compound & case & theory & remark & nuclear quadrupole coupling constant C_Q of ¹⁷O [MHz] & η (EFG) \\
\hline
InGaZnO4 in the amorphous state & O atom (bonded to 1 In, 1 Ga and 2 Zn; 3.02 Å from the defect) at an O vacancy holding one H (charge -1; as H on metal; the missing O was bonded to 1 In and 3 Ga; nearest metals Ga at 2.0 Å, Ga at 2.2 Å, Ga at 2.5 Å, In at 2.5 Å and In at 2.9 Å) & r²SCAN & such values missed their lab check; a learned potential made the glass; metals trap two of the electrons, and in HSE06 such forms are almost never as stable as charge +1 & 3.01 & 0.61 \\